DFT results

We ran r²SCAN on a Zn atom (bonded to 5 O; 3.86 Å from the defect) at an O vacancy (charge 0; the missing O was bonded to 1 In and 2 Ga; nearest metals Ga at 1.9 Å, In at 2.2 Å, Ga at 3.0 Å, In at 3.0 Å and Zn at 3.5 Å) in amorphous InGaZnO4 (remark: such values missed their lab check; a learned potential made the glass; includes a lasting rearrangement of the glass) and found that its nuclear quadrupole coupling constant C_Q of ⁶⁷Zn is 20.7 MHz and its EFG asymmetry parameter η is 0.66.